When Li7VO6 (space group R3) is calculated with PET-OMat-S (machine-learned potential) (remark: without LO-TO splitting), the top zone-centre optical mode is 684 cm-1.

When Be2NiCo (space group Fm-3m) is calculated with DFT (PBEsol) (remark: without LO-TO splitting), the top zone-centre optical mode is 528 cm-1.